SiO2/4H-SiC stack with (0001) and (000-1) interfaces (model 4), C atom (bonded to 3 Si at 1.79 to 1.80 Å; 2.0 Å from the defect's centre; 3.1 Å into the 4H-SiC from the interface at the C face (000-1) of 4H-SiC) at a Si vacancy (charge -2; spin moment 2 μB; 3.9 Å into the 4H-SiC from the interface at the C face (000-1) of 4H-SiC) in a stack by HSE06 (remark: one small model of the interface) => IAO partial charge on C in the ground state -1.14 e